[DFT (r2SCAN)] W3Ru (space group Pm-3n): NN W–W separation = 2.49 Å, W–Ru nearest-neighbor distance = 2.78 Å
[DFT (r2SCAN)] Zr5Au3B (space group P6_3/mcm, #193): Zr–B nearest-neighbor distance = 2.41 Å, NN Zr–Zr separation = 2.72 Å, Zr–Au nearest-neighbor distance = 2.91 Å
[DFT (r2SCAN)] Hf4Pt3Au (space group Pm, #6): Hf–Pt nearest-neighbor distance = 2.71 Å, Hf–Au nearest-neighbor distance = 2.79 Å
[r2SCAN+rVV10] rock-salt thorium monoarsenide: Th–As nearest-neighbor distance = 3.00 Å
[DFT (r2SCAN)] Ba2Au6AlGe (space group Immm, #71): Au–Al nearest-neighbor distance = 2.51 Å, Au–Ge nearest-neighbor distance = 2.54 Å, Ba–Au nearest-neighbor distance = 3.52 Å
[r2SCAN+rVV10] C12H18 (space group R-3, #148): C–H nearest-neighbor distance = 1.09 Å, NN C–C separation = 1.40 Å
[DFT (r2SCAN)] CrMn5Co2 (space group I4/mmm, #139): Cr–Mn nearest-neighbor distance = 2.56 Å, Mn–Co nearest-neighbor distance = 2.56 Å, NN Mn–Mn separation = 2.56 Å
[r2SCAN+rVV10] HgSe (mercury selenide) (space group Pmmn, #59): Hg–Se nearest-neighbor distance = 2.61 Å